Q: What does HSE06 give for NbHfB2 (Amm2)?
A: The volume is 12 A^3/atom.

Q: What does PBEsol give for SnS2 (Fd-3m)?
A: The volume is 23 A^3/atom.